DFT results

- In8NAs7 (R3), +4.5% shear strain between [1-100] and [0001]: DFT-LDA calculated band gap E_g 0.00 eV
- TiAl3-type Pd3In (I4/mmm, #139): HSE12s Θ_D (elastic) 267.4 K
- AgBiTe2 (silver bismuth telluride) (R3m, #160): DFT (PBEsol) reciprocal of the direction-averaged inverse hole effective mass 0.214 m_e
- In5GaP3Sb3 (P3m1, #156), at the lattice parameters of In5GaAs3Sb3: DFT (PBEsol) calculated band gap E_g 0.00 eV